Q: What does PBEsol give for ZrCo6P4 in #187 (ε_biax = +2.4% in the (10-10) plane)?
A: The DOS near EF (about ±0.4 eV) is 0.700 states/eV per atom, the strain energy is 16.57 meV atom⁻¹ and the direction-averaged in-plane stress σip (positive for tension) is 9.632 GPa.

Q: What does vdW-DF give for AgAu5In4Sb4 in P-1?
A: The DOS near EF (about ±0.4 eV) is 0.379 states/eV per atom.

Q: What does MVS give for ZrRuSi in #46?
A: The DOS near EF (about ±0.4 eV) is 0.389 states/eV per atom.

Q: What does optB88-vdW give for Mg2Hg2Zn3CuS8 in #6?
A: The DOS near EF (about ±0.4 eV) is 0.302 states/eV per atom.

Task: estimate the r2SCAN result for Ag5Te2Se in #15 (ε_biax = +2.4% in the (001) plane) (remark: doubtful: the average over energy may be far from the value at the Fermi level itself, and can even change the other way).
Answer: DOS near EF (about ±0.4 eV) 0.409 states/eV per atom

Q: What does PBEsol give for Cu9Hg2Ge in #123?
A: The DOS near EF (about ±0.4 eV) is 0.276 states/eV per atom.

Task: estimate the HLE17 result for Ti2Co3Zn in P-3m1 (on the lattice of Mn2Co3Zn).
Answer: DOS near EF (about ±0.4 eV) 0.876 states/eV per atom

Task: estimate the r²SCAN+D3(BJ)-ATM+SOC result for TaWSSe3 in P-3m1 (at 8 GPa).
Answer: DOS near EF (about ±0.4 eV) 0.314 states/eV per atom

Task: estimate the HSE06 result for Pt2Ni2AgRu3 in Amm2 (remark: doubtful: the average over energy may be far from the value at the Fermi level itself, and can even change the other way).
Answer: DOS near EF (about ±0.4 eV) 0.920 states/eV per atom

Task: estimate the PBEsol result for Ru6CuRhAl16 in C2/m (+2% biaxial strain in the (001) plane).
Answer: DOS near EF (about ±0.4 eV) 0.281 states/eV per atom, strain energy 7.994 meV atom⁻¹ and direction-averaged in-plane stress σip (positive for tension) 4.602 GPa

Task: estimate the SCAN result for Ni9Al2Si in #123.
Answer: DOS near EF (about ±0.4 eV) 0.874 states/eV per atom

Task: estimate the LDA result for Al6Se3S2 in #166.
Answer: DOS near EF (about ±0.4 eV) 0.262 states/eV per atom

Q: What does PBEsol give for Sr4In2Zn6Sn3Ge5 in #42 (+1.5% biaxial strain in (001), no Poisson relaxation)?
A: The DOS near EF (about ±0.4 eV) is 0.234 states/eV per atom, the strain energy is 4.161 meV atom⁻¹ and the direction-averaged in-plane stress σip (positive for tension) is 1.833 GPa.

Task: estimate the PBEsol result for PdAg2Cu3Sn6 in P3m1 (+2% uniaxial strain along [0001], other dimensions held).
Answer: DOS near EF (about ±0.4 eV) 0.367 states/eV per atom, strain energy 3.166 meV atom⁻¹ and σ (uniaxial, tension positive) 2.713 GPa

Task: estimate the SCAN result for Ge3Sn4 in #161.
Answer: DOS near EF (about ±0.4 eV) 0.427 states/eV per atom

Task: estimate the TASK result for Y6Ir3CoNi2Zn3 in #44 (ε_[001] = -2.25%, uniaxial).
Answer: DOS near EF (about ±0.4 eV) 0.582 states/eV per atom

Task: estimate the HSE06 result for Mn2FePtNi8 in Cm (-1.6% biaxial strain in the (100) plane).
Answer: DOS near EF (about ±0.4 eV) 0.191 states/eV per atom, DOS spin polarization near EF 13.60 % and maximum spin magnetic moment on a single atom 3.879 μB

Q: What does HSEsol give for AlB7P6As2 in P3m1?
A: The DOS near EF (about ±0.4 eV) is 0.122 states/eV per atom.

Q: What does rMS-RPBEl give for ZrTeSe in P-3m1 (on the lattice of PdTeSe)?
A: The DOS near EF (about ±0.4 eV) is 0.358 states/eV per atom.

Q: What does PBEsol give for Sc4CSeS2 in #67?
A: The DOS near EF (about ±0.4 eV) is 0.345 states/eV per atom, the arithmetic mean of the Voigt and Reuss shear moduli is 72.83 GPa, the polycrystalline Young's modulus (Hill) is 178.0 GPa, the highest Γ-point phonon frequency of the simulation cell is 531.1 cm^-1, the energy relative to the I4/mmm ordering is 13.97 meV atom⁻¹ and the Poisson's ratio (Hill) is 0.222.

Q: What does HSE06+D3(BJ) give for Ta2Sn3Te10 in P-3m1 (+3% biaxial strain in the (0001) plane)?
A: The DOS near EF (about ±0.4 eV) is 0.338 states/eV per atom.

Q: What does r2SCAN give for Ir2HgGa in P4/mmm (remark: doubtful)?
A: The DOS near EF (about ±0.4 eV) is 0.565 states/eV per atom.

Q: What does PBEsol give for B2 MnNi (remark: doubtful: the cell's symmetry or starting geometry may have kept it from a lower structure)?
A: The DOS near EF (about ±0.4 eV) is 0.902 states/eV per atom, the maximum spin magnetic moment on a single atom is 3.235 μB, the magnetocrystalline anisotropy energy (positive for an easy axis) is 0.000 meV atom⁻¹, the Ku is 0.000 MJ/m³ and the μ_orb of the most magnetic element is 0.014 μB.

Q: What does v2-sregTM give for HgVS2 in Pmc21 (spins alternating (100) planes)?
A: The DOS near EF (about ±0.4 eV) is 0.386 states/eV per atom and the maximum spin magnetic moment on a single atom is 0.683 μB.